Computed values

Formula & Space group & Method & Computed band gap [eV] & experimental value \\
\hline
Zn$_{3}$As$_{2}$ & I-42d & HSE06 with spin-orbit coupling & 0.05 & Zn3As2 (phase not stated): band gap = 0.9 eV \\
Li$_{2}$Si$_{2}$O$_{5}$ & C222$_{1}$ & HSE06 hybrid DFT & 7.01 & - \\
AgMgSc & P4/mmm & r2SCAN meta-GGA & 0.00 & - \\
Ni$_{2}$Ti$_{7}$Sb$_{8}$ & Cm & r2SCAN meta-GGA & 0.00 & - \\
ordered CuTa$_{0.5}$Nb$_{0.5}$O$_{3}$ & R-3 & HSE06 hybrid DFT & 1.68 & - \\
GePN$_{3}$ & C2/c & r2SCAN+rVV10 & 2.24 & - \\
Al$_{3}$Na$_{4}$I$_{13}$ & P-43m & DFT (PBE) & 3.09 & - \\
Al$_{7}$Sc$_{2}$ & C2/m & DFT (PBE) & 0.00 & - \\
La$_{2}$PbSe$_{4}$ & I-42d & HSE06+D3 & 2.44 & La2PbSe4 (I-43d): band gap = 1.26 eV (p-type) \\
SnHgCs$_{2}$ & P-4m2 & HSE06 hybrid DFT & 0.00 & - \\
YF$_{3}$ & P31c & r2SCAN0 & 11.53 & - \\
α-SnSe & - & DD-r2SCANH with spin-orbit coupling & 1.10 & band gap = 0.9 eV (orthorhombic) \\